Formula	Case	Method	Remark	Result
diamond-structure Ge (Fd-3m) in which P replaces 0.463% of the atoms (N_P = 2.0×10²⁰ cm⁻³)	neutral dopants arranged periodically, fixed undoped r2SCAN cell, without spin-orbit interaction, E_c evaluated at L	LAK on r2SCAN geometries	not checked against measurements	band velocity renormalization v/v_undoped at the Fermi surface (corrected for Brillouin-zone folding) 0.97; Bloch spectral weight of the unfolded band at the Fermi level E_F 92 %; P band character at E_F 2.2 %; host band weight on the substitution site before doping (at the Fermi surface) 0.5 %
4H-SiC:Ga (P63mc, 1.56% of Si sites, [Ga] = 7.6×10²⁰ cm⁻³)	periodically repeated neutral dopants, h site coordinated by 4 C, r2SCAN lattice constants of the pristine host, site symmetry 3m, no SOC	TASK on r2SCAN geometries	not checked against measurements; another form is close in energy, and other methods may prefer it	band velocity renormalization v/v_undoped at the Fermi surface (corrected for Brillouin-zone folding) 0.94; Bloch spectral weight of the unfolded band at the Fermi level E_F 75 %; Ga band character at E_F 4.4 %; host band weight on the substitution site before doping (at the Fermi surface) 0.4 %
1.5×10²¹ cm⁻³ B-doped Si3Ge (P-4m2 host, Si-site dopant fraction 4.17%)	ordered alloy, periodic array of neutral dopants, site beside 4 Si, at the undoped r2SCAN lattice, site symmetry -42m, no spin-orbit coupling	TASK on r2SCAN geometries	not checked against measurements; another form is close in energy, and other methods may prefer it	band velocity renormalization v/v_undoped at the Fermi surface (corrected for Brillouin-zone folding) 1; Bloch spectral weight of the unfolded band at the Fermi level E_F 99 %; B band character at E_F 3.4 %; host band weight on the substitution site before doping (at the Fermi surface) 2.7 %
SnO2 (P42/mnm) with W on 2.08% of the Sn sites (5.7×10²⁰ cm⁻³)	periodic array of neutral dopants, at the undoped r2SCAN lattice, no spin-orbit coupling	LAK on r2SCAN geometries	not checked against measurements	band velocity renormalization v/v_undoped at the Fermi surface (corrected for Brillouin-zone folding) 0.98; Bloch spectral weight of the unfolded band at the Fermi level E_F 98 %; W band character at E_F 0.3 %; host band weight on the substitution site before doping (at the Fermi surface) 1.2 %